Simulation summary

- orthorhombic PdNiInSb (Pmn21): DFT (PBEsol) N(E) within ~0.2 eV of EF 0.343 states/eV per atom
- rock-salt hafnium nitride (Fm-3m), Sn-for-Hf substitution, Sn doping level: 12.5%: DFT (PBE) N(E) within ~0.4 eV of EF 0.301 states/eV per atom
- tetragonal Ni2B (dinickel boride) (I4/mcm), (100) surface plane, 7.4 Å slab: DFT-LDA work function 4.54 eV
- (100)-oriented orthorhombic Sn3Se2Te surface (Immm), 4.4 Å slab: DFT-LDA (remark: doubtful: it includes the strain energy of another functional's geometry) surface energy γ 0.30 J m⁻²
- (10-10)-oriented B4 magnesium oxide surface, 8.6 Å slab: MS2 (remark: doubtful: it includes the strain energy of another functional's geometry) surface energy γ 1.46 J m⁻²; vs expt.: MgO (Fm-3m): mean surface energy 1 J/m² (298 K)
- Ta5NbN6 (Pm), neutral Nb-on-Ta antisite (site 3 of 5), 24-atom cell: DFT (r2SCAN) average outward relaxation of the first-neighbor shell around the defect 0.013 Å, largest host-atom relaxation distance 0.016 Å
- InSbTe3 (C2/m): PBE+D3(BJ) mean interlayer spacing ⟨d⟩ 9.824 Å
- rhombohedral ordered Ge0.25Si0.75 (R-3m), neutral Si antisite on the Ge site, Si-rich limit, 32-atom supercell: r2SCAN+D3(BJ) (remark: doubtful: it includes the strain energy of another functional's geometry) E_form 3.01 eV
- triclinic Hf3ZrTi2N6 (P-1), neutral Ti antisite on the Hf site (site 1 of 2), 24 atoms per supercell: DFT (PBEsol) N(E) within ~0.4 eV of EF 0.379 states/eV per atom
- hexagonal TaS (tantalum monosulfide) (P-6m2), (11-20) surface plane, 4.9 Å slab: DFT (PBE) average nearest-neighbor distance 2.501 Å, distance between the top and bottom atomic planes of the slab 3.788 Å, separation of the closest pair of atoms 2.470 Å
- sinoite (disilicon dinitride oxide), S-for-N substitution, 1-in-12 replacement: DFT (PBE) total spin moment ms of the cell 1 μB, maximum site-projected spin moment 0.110 μB
- (010)-oriented orthorhombic TaWSi4 surface (Cmmm), 4.0 Å slab: DFT (r2SCAN) work function 4.49 eV
- rhombohedral CrFeO3 (R32), neutral Cr monovacancy, 40 atoms per supercell: DFT (PBEsol) average outward relaxation of the first-neighbor shell around the defect 0.165 Å, largest host-atom relaxation distance 0.211 Å
- orthorhombic RhPtO4 (Cmmm), neutral Rh monovacancy, 24 atoms per supercell: DFT (PBE) N(E) within ~0.4 eV of EF 0.661 states/eV per atom
- orthorhombic Fe5PtNi4 (Pmmm): DFT (r2SCAN) N(E) within ~0.2 eV of EF 0.622 states/eV per atom, spin polarization around the Fermi energy -54.04 %, maximum site-projected spin moment 3.082 μB
- LaNi2SiGe (I4mm), (110) surface, 8.2 Å film: DFT (PBEsol) surface energy γ 1.50 J m⁻²